Calculated properties

We ran harmonic transition-state theory on optB88-vdW//rev-vdW-DF2 on NH2N* → NH2* + N* on Ru(10-11) (remark: the same calculation in rev-vdW-DF2 missed its lab check on barriers) and found that its log10 of the forward rate constant in s⁻¹ (200 °C) is 7.4, its log10 of the forward rate constant in s⁻¹ (300 °C) is 8.3, its log10 of the forward rate constant in s⁻¹ (400 °C) is 8.9 and its log10 of the backward rate constant in s⁻¹ (300 °C, per site at unit coverages) is -6.8. We ran harmonic transition-state theory on r2SCAN+rVV10//rev-vdW-DF2 on BH2Cl* → BH2* + Cl* on Mo(111) (remark: the same calculation in rev-vdW-DF2 missed its lab check on barriers) and found that its log10 of the forward rate constant in s⁻¹ (200 °C) is 12.7, its log10 of the forward rate constant in s⁻¹ (300 °C) is 12.7, its log10 of the forward rate constant in s⁻¹ (400 °C) is 12.8, its log10 of the backward rate constant in s⁻¹ (300 °C, per site at unit coverages) is 0.6 and its log10 of the reaction probability per collision from the gas (300 °C) is 0.0.